Calculated properties

binary-encounter-Bethe (BEB) theory on Hartree-Fock orbitals with an ωB97M-V threshold gives gaseous Zr(SH)4 (name: tetrakis(sulfanyl)zirconium) (remark: not checked against measurements; Hartree-Fock's electronic state may differ from DFT's) a maximum total electron-impact ionization cross section of 19.4 Å² and a position of the maximum in the electron ionisation cross-section of 63 eV. binary-encounter-Bethe (BEB) theory on Hartree-Fock orbitals with an ωB97M-V threshold predicts that gaseous ZnMe(iBu) (name: isobutyl(methyl)zinc) (remark: not checked against measurements) has a maximum total electron-impact ionization cross section of 16.6 Å² and a position of the maximum in the electron ionisation cross-section of 76 eV. binary-encounter-Bethe (BEB) theory on Hartree-Fock orbitals with an ωB97M-V threshold gives gaseous TeHEt (name: ethylhydridotellurium) (remark: not checked against measurements) a maximum total electron-impact ionization cross section of 11.3 Å² and a position of the maximum in the electron ionisation cross-section of 62 eV. binary-encounter-Bethe (BEB) theory on Hartree-Fock orbitals with an ωB97M-V threshold gives gaseous MoO2(NH2)2 (name: diamidodioxomolybdenum) (remark: not checked against measurements; Hartree-Fock's electronic state may differ from DFT's) a maximum total electron-impact ionization cross section of 11.2 Å² and a position of the maximum in the electron ionisation cross-section of 90 eV. binary-encounter-Bethe (BEB) theory on Hartree-Fock orbitals with an ωB97M-V threshold predicts that gaseous BH3(thf) (name: trihydrido(tetrahydrofuran)boron) (remark: not checked against measurements) has a maximum total electron-impact ionization cross section of 14.0 Å² and a position of the maximum in the electron ionisation cross-section of 78 eV. binary-encounter-Bethe (BEB) theory on Hartree-Fock orbitals with an ωB97M-V threshold predicts that gaseous HfI4 (name: hafnium tetraiodide) (remark: not checked against measurements; Hartree-Fock's electronic state may differ from DFT's) has a maximum total electron-impact ionization cross section of 24.2 Å² and a position of the maximum in the electron ionisation cross-section of 55 eV. binary-encounter-Bethe (BEB) theory on Hartree-Fock orbitals with an ωB97M-V threshold predicts that gaseous NiOI (name: iodooxonickel) (remark: not checked against measurements; its ionization threshold is unsure; Hartree-Fock's electronic state may differ from DFT's) has a maximum total electron-impact ionization cross section of 9.10 Å² and a position of the maximum in the electron ionisation cross-section of 66 eV. binary-encounter-Bethe (BEB) theory on Hartree-Fock orbitals with an ωB97M-V threshold predicts that gaseous SbCl3(PH3) (name: trichloro(phosphine)antimony) (remark: not checked against measurements) has a maximum total electron-impact ionization cross section of 17.9 Å² and a position of the maximum in the electron ionisation cross-section of 66 eV. binary-encounter-Bethe (BEB) theory on Hartree-Fock orbitals with an ωB97M-V threshold predicts that gaseous BCl(NH2) (name: amidochloroboron) (remark: not checked against measurements) has a maximum total electron-impact ionization cross section of 7.50 Å² and a position of the maximum in the electron ionisation cross-section of 72 eV. binary-encounter-Bethe (BEB) theory on Hartree-Fock orbitals with an ωB97M-V threshold predicts that gaseous SiCl2(NiPr2) (name: dichloro(diisopropylamido)silicon) (remark: not checked against measurements) has a maximum total electron-impact ionization cross section of 26.1 Å² and a position of the maximum in the electron ionisation cross-section of 74 eV. binary-encounter-Bethe (BEB) theory on Hartree-Fock orbitals with an ωB97M-V threshold predicts that gaseous OsMe2 (name: dimethylosmium) (remark: not checked against measurements; Hartree-Fock's electronic state may differ from DFT's) has a maximum total electron-impact ionization cross section of 12.5 Å² and a position of the maximum in the electron ionisation cross-section of 70 eV. binary-encounter-Bethe (BEB) theory on Hartree-Fock orbitals with an ωB97M-V threshold predicts that gaseous BrO2 (name: bromine dioxide) (remark: not checked against measurements; its ionization threshold is unsure) has a maximum total electron-impact ionization cross section of 5.72 Å² and a position of the maximum in the electron ionisation cross-section of 92 eV.